## aqueous cleavage of the In-O bond of In(OH)2(H2O)-OZn(OH)(H2O)2 (a cluster model of an oxide of In, Ga, Zn or Sn, such as IGZO or ITO) by H2O2 (keeping its O-O bond), 3 additional explicit H₂O, etchant at 1 mol L⁻¹, path starting with binding of the new group at the metal center
PBE0-D3(BJ)/SMD//B3LYP-D4 results
remark: this method missed its lab check; the change with temperature is unreliable; the metal has fewer neighbors than in many solids, so may react far more easily than its film; the metal may hold too few waters; ωB97M-V's barriers on metals are below measured ones; forms with a further bridge, which can be much lower, were left out
log10 of the per-bond transition state theory rate in s⁻¹ at 80 °C in 1 M etchant: 7.2

## aqueous oxidation of the Ge-H bond of GeH2(SiH3)-H (a SiGe cluster model) by H2O2 with HF, 3 more explicit waters, c(etchant) = 1 mol/L, etchant preassembled, oxidation in one step
LC-ωPBE-D3(BJ)/SMD//B3LYP-D4 results
remark: this method missed its lab check; the change with temperature is unreliable; B3LYP-D4 and ωB97M-V disagree, so the saddle may be misplaced; ωB97M-V's barriers for Ge and SiGe are far above those from measured etch rates
lg(k/s⁻¹) per bond from Eyring theory at 80 °C and c(preassociated etchant) = 1 mol/L: -13.8

## Si-Br bond cleavage in Si(SiH3)3-Br (cluster model of halogen-etched Si) by aqueous HF2⁻, plus 3 explicit H2O, etchant conc. 1 M, proceeding associatively
LC-ωPBE-D3(BJ)/SMD//B3LYP-D4 results
remark: this method missed its lab check; the change with temperature is unreliable; rough, as its top isn't a saddle
log10 of the per-bond transition state theory rate in s⁻¹ at 80 °C in 1 M etchant: 7.7

## low-k organosilicate cluster model Si(CH3)2O(SiH2O) (ring), Si-O bond of Si(CH3)2-O, aqueous cleavage by HF2⁻, plus 3 explicit H2O, etchant conc. 1 M, proceeding associatively
LC-ωPBE-D3(BJ)/SMD//B3LYP-D4 results
remark: this method missed its lab check; the change with temperature is unreliable
log10 of the per-bond transition state theory rate in s⁻¹ at 80 °C in 1 M etchant: 5.5

## NH3-promoted aqueous-phase hydrolysis of the Ge-Si linkage in the GeH2(SiH3)-SiH3 cluster representing SiGe, 3 additional explicit water molecules, 1 M etchant, direct pathway without adduct formation
PBE0-D3(BJ)/SMD//B3LYP-D4 results
remark: this method missed its lab check; ωB97M-V's barriers for Ge and SiGe are far above those from measured etch rates
log10 of the per-bond transition state theory rate in s⁻¹ at 25 °C in 1 M etchant: -13.5

## the aqueous cleavage of the Si-Si bond of Si(OH)3-SiH2SiH3 (a cluster model of silicon) by HF2⁻, 3 further explicit waters, etchant at 1 mol/L, associative path
ωB97M-V/C-PCM//B3LYP-D4 results
remark: this method missed its lab check; the change with temperature is unreliable
log10 of the per-bond transition state theory rate in s⁻¹ at 80 °C in 1 M etchant: 4.3

## neutral Al–O bond hydrolysis in Al(OH)F(H2O)–OAl(OH)2(H2O) (Al2O3 cluster model) in water, hydrolyzed in pure water, 3 more waters included explicitly
LC-ωPBE-D3(BJ)/SMD//B3LYP-D4 results
remark: this method missed its lab check; the change with temperature is unreliable; the metal has fewer neighbors than in many solids, so may react far more easily than its film; the metal may hold too few waters; ωB97M-V's barriers on metals are below measured ones; forms with a further bridge, which can be much lower, were left out
per-bond log10 TST rate (rate in s⁻¹) in water alone at T = 80 °C: 6.3

## the aqueous cleavage of the Si-N bond of Si(OH)F2-NHSiH3 (a cluster model of silicon nitride) by H2PO4⁻, 3 further explicit waters, etchant at 1 mol/L, associative path
PBE0-D3(BJ)/SMD//B3LYP-D4 results
remark: this method missed its lab check; the change with temperature is unreliable; ωB97M-V's Si-N barriers are far below those from measured etch rates
log10 of the per-bond transition state theory rate in s⁻¹ at 80 °C in 1 M etchant: 8.7
log10 of the per-bond transition state theory rate in s⁻¹ at 160 °C in 1 M etchant: 7.5

## the aqueous oxidation of the Ge-Si bond of Ge(SiH3)2(OH)-SiH3 (a cluster model of SiGe) by H2O2, 3 further explicit waters, etchant at 1 mol/L, multistep oxidation
r2SCAN-D4/SMD//B3LYP-D4 results
remark: this method missed its lab check; the change with temperature is unreliable; ωB97M-V's barriers for Ge and SiGe are far above those from measured etch rates
log10 of the per-bond transition state theory rate in s⁻¹ at 80 °C in 1 M etchant: 1.5

## the aqueous cleavage of the Si-O bond of Si(CH3)(OH)2-OH (a cluster model of a low-k organosilicate) by OH⁻, 3 further explicit waters, etchant at 1 mol/L, associative path
ωB97M-V/C-PCM//B3LYP-D4 results
remark: this method missed its lab check; the change with temperature is unreliable
log10 of the per-bond transition state theory rate in s⁻¹ at 80 °C in 1 M etchant: 4.2

## reaction in which HO2⁻ in water oxidizes the silicon–silicon bond of the Si model cluster Si(SiH3)(OH)2-SiH3, microsolvated by 2 additional H2O, c(etchant) = 1 mol/L, oxidation in multiple steps
r2SCAN-D4/SMD//B3LYP-D4 results
remark: this method missed its lab check; the change with temperature is unreliable
log10 of the per-bond transition state theory rate in s⁻¹ at 80 °C in 1 M etchant: 9.0

## oxidation of the Ga–As bond in the GaAs cluster model Ga(OH)2(H2O)-AsH2 by H2O2 in aqueous solution, cluster-continuum, 1 added explicit waters, etchant at 1 M, stepwise oxidative path
PBE0-D3(BJ)/SMD//B3LYP-D4 results
remark: this method missed its lab check; B3LYP-D4 and ωB97M-V disagree, so the saddle may be misplaced; the metal has fewer neighbors than in many solids, so may react far more easily than its film; the metal may hold too few waters; ωB97M-V's barriers on metals are below measured ones
log10 of the per-bond transition state theory rate in s⁻¹ at 25 °C in 1 M etchant: -4.4

## Si–N bond cleavage in the silicon nitride cluster model Si(NH2)(OH)2-NHSiH3 by F⁻ with NH4⁺ in aqueous solution, explicit solvation by 3 extra waters, 1 molar etchant in preassociated form, associative channel
ωB97M-V/C-PCM//B3LYP-D4 results
remark: this method missed its lab check; the change with temperature is unreliable; probably overstates the barrier, as another protonated group would leave first; ωB97M-V's Si-N barriers are far below those from measured etch rates
lg(k/s⁻¹) per bond from Eyring theory at 80 °C and c(preassociated etchant) = 1 mol/L: 2.8

## attack of aqueous HF on SiH(SiH3)2–H (molecular model of Si) with Si–H bond rupture, plus 2 explicit H2O, etchant conc. 1 M, proceeding associatively
DLPNO-CCSD(T)/CBS//B3LYP-D4 plus ωB97M-V/SMD solvation results
remark: this method missed its lab check; the change with temperature is unreliable
log10 of the per-bond transition state theory rate in s⁻¹ at 80 °C in 1 M etchant: -8.4

## the aqueous cleavage of the Si-N bond of SiF3-N(SiH3)2 (a cluster model of silicon nitride) by OH⁻, no further explicit waters, etchant at 1 mol/L, associative path
r2SCAN-D4/SMD//B3LYP-D4 results
remark: this method missed its lab check; the change with temperature is unreliable; with so few waters the barrier may be far off; ωB97M-V's Si-N barriers are far below those from measured etch rates
log10 of the per-bond transition state theory rate in s⁻¹ at 80 °C in 1 M etchant: 0.1

## oxidation by aqueous H2O2 plus F⁻ anion of the Si-Si back bond of SiH2-Si on an edge of an H-capped Si10 cluster ((100) model), 3 additional explicit water molecules, 1 M preassociated etchant, stepwise oxidation
LC-ωPBE-D3(BJ)/SMD//B3LYP-D4 results
remark: this method missed its lab check; the change with temperature is unreliable
lg(k/s⁻¹) per bond from Eyring theory at 80 °C and c(preassociated etchant) = 1 mol/L: -7.0